DFT results

compound  space group  method  remark  ΔHf [eV per atom]
MgScZn3  Cmcm, #63  DFT-HSE06  doubtful: it includes the strain energy of another functional's geometry  -0.25